First-principles data

Formula & Space group & Case & Theory & Remark & Result \\
\hline
SnCuO2 & #99 & sheet, 1 layer & rev-vdW-DF2 & doubtful & vacuum work function 5.33 eV \\
GaAl3P4 & P1 & neutral Ga-on-P antisite (site 2 of 4), 32-atom cell & PBEsol & doubtful: it relaxed to a cell whose proportions differ from the given one's by over 8% & calculated width of the largest electronic gap close to EF 0.497 eV; calculated E_gap (HOMO-LUMO) 0.031 eV \\
orthorhombic RuZrP & - & As_P center, 12.5% As & r2SCAN & - & mean density of states in a window of roughly ±0.4 eV centred on EF 0.518 states/eV per atom \\
Ga5PAs4 & #160 & (11-20) slab, 6.0 Å film & PBEsol & - & E_vac − E_CBM 4.90 eV \\
AlInPAs & #156 & neutral V_As center (site 3 of 3), 36-atom cell & LDA & doubtful & total magnetization of the cell 0.333 Bohr magnetons; largest single-site spin moment (m_max) 0.084 Bohr magnetons \\
NbSi2 & - & (0001) film, about 9 Å thick, with Ta for the outermost Nb & PBEsol & - & ⟨dNN⟩ 2.580 Å; out-of-plane distance between the outermost atoms 6.700 Å; first-neighbor distance from a substitutional site to the film's host atoms 2.536 Å \\
TiSiC2 & #156 & neutral V_Ti center (site 3 of 3), 36-atom cell & r2SCAN & doubtful: the moment doesn't fit the electron count, so bands are partly filled on this k-mesh & calculated width of the largest electronic gap close to EF 0.228 eV; calculated E_gap (HOMO-LUMO) 0.000 eV \\
PtMn3 & #194 & (0001) slab, 6.0 Å film & PET-OMat-S (machine-learned potential) & - & E_surf 2.22 J/m2 \\